DFT results

formula & space group & system & method & remark & result \\
\hline
Ta₄V₃C₇ & R3̄m & P_C (site 4 of 4), P doping level: 14.3% & r2SCAN+SOC & - & near-Fermi-level density of states (DOS, window half-width ≈ 0.4 eV) 0.482 states/eV per atom \\
Hf2Co6B & P4/mmm & neutral Co-on-Hf antisite, 36-atom cell & HISS & doubtful: the cells may be in different spin or electronic states, so their differences needn't come from the stated change & near-Fermi-level density of states (DOS, window half-width ≈ 0.4 eV) 0.238 states/eV per atom; spin polarization P close to the Fermi level 30.59 %; total spin magnetic moment of the cell 33.33 Bohr magnetons; largest local magnetic moment (spin contribution) 2.373 Bohr magnetons \\
CaMg₅Sc₄ & P4/mmm & neutral V_Mg (site 3 of 3), supercell size: 40 atoms & r2SCAN & - & near-Fermi-level density of states (DOS, window half-width ≈ 0.4 eV) 1.024 states/eV per atom \\
Mg₂PdAu₄Zn & P4/mmm & - & PBEsol & - & near-Fermi-level density of states (DOS, window half-width ≈ 0.4 eV) 0.303 states/eV per atom \\
Hf₃Ta₄NbC₈ & P2/m & neutral V_Ta (site 1 of 3), supercell size: 32 atoms & PBEsol & - & near-Fermi-level density of states (DOS, window half-width ≈ 0.4 eV) 0.246 states/eV per atom \\
Sc₂BiO₂ & I4/mmm & As_Bi, on 1 of 5 sublattice sites & r2SCAN+SOC & - & near-Fermi-level density of states (DOS, window half-width ≈ 0.4 eV) 0.132 states/eV per atom \\
BaFeRhP2 & I-4m2 & - & MS1 & - & near-Fermi-level density of states (DOS, window half-width ≈ 0.4 eV) 0.402 states/eV per atom \\
AlB2-type NbB2 & P6/mmm & - & LDA & - & near-Fermi-level density of states (DOS, window half-width ≈ 0.4 eV) 0.323 states/eV per atom \\
K3Sb2 & C2/c & substitutional Rb impurity at the K site (14-fold site), on 1 of 18 sublattice sites & r2SCAN & - & near-Fermi-level density of states (DOS, window half-width ≈ 0.4 eV) 0.696 states/eV per atom \\
Zr₇C₃N₄ & Cm & - & r2SCAN+rVV10 & - & near-Fermi-level density of states (DOS, window half-width ≈ 0.4 eV) 0.226 states/eV per atom \\
Y₄AsPSe₂ & P2/m & neutral Se_As, supercell size: 32 atoms & HSE06 & - & near-Fermi-level density of states (DOS, window half-width ≈ 0.4 eV) 0.285 states/eV per atom \\
Pt₈AgAu & P2/m & - & HISS & - & near-Fermi-level density of states (DOS, window half-width ≈ 0.4 eV) 0.784 states/eV per atom; energy relative to the composition-weighted average of Pt₄Ag and Pt₄Au in their R3̄m forms -5.531 meV per atom \\
ScAu8Ga2 & P-1 & - & PBEsol & - & near-Fermi-level density of states (DOS, window half-width ≈ 0.4 eV) 0.293 states/eV per atom; arithmetic mean of the Voigt and Reuss shear moduli 25.57 GPa; Young's modulus E in the Hill approximation 72.39 GPa; VRH Poisson's ratio 0.416; longitudinal wave velocity of the polycrystalline aggregate 3.357 km/s; transverse acoustic velocity v_T in polycrystalline form 1.276 km/s \\
K2IrBr6 & Fm-3m & neutral Br vacancy, 36-atom cell & r2SCAN & - & near-Fermi-level density of states (DOS, window half-width ≈ 0.4 eV) 0.723 states/eV per atom \\
Ba₃LaTi₄O₁₂ & P4/mmm & Cs_Ba (site 2 of 3), on 1 of 6 sublattice sites & r2SCAN+rVV10 & doubtful: this method may have relaxed the cell to another structure than the given one & near-Fermi-level density of states (DOS, window half-width ≈ 0.4 eV) 0.160 states/eV per atom \\
Hf3ZrCo4 & R-3m & neutral Co-on-Hf antisite (site 2 of 2), 32-atom cell & r2SCAN+rVV10 & - & near-Fermi-level density of states (DOS, window half-width ≈ 0.4 eV) 0.425 states/eV per atom; spin polarization P close to the Fermi level 63.03 %; total spin magnetic moment of the cell 17.25 Bohr magnetons; largest local magnetic moment (spin contribution) 2.176 Bohr magnetons \\